Formula & System & Theory & Remark & Quadrupole coupling C_Q of ¹⁷O [MHz] & Field-gradient asymmetry η \\
\hline
amorphous InGaZnO4 of low density (5.53 g/cm³) & O atom (bonded to 1 In and 2 Ga; 2.81 Å from the defect) at interstitial H (charge -1; as a hydroxyl; nearest metals Ga at 2.2 Å, Zn at 2.4 Å, In at 2.7 Å, Ga at 2.8 Å and Zn at 2.9 Å) & DFT-r2SCAN & such values missed their lab check; a learned potential made the glass; metals trap two of the electrons, and in HSE06 such forms are almost never as stable as charge +1; includes a lasting rearrangement of the glass & 5.52 & 0.59 \\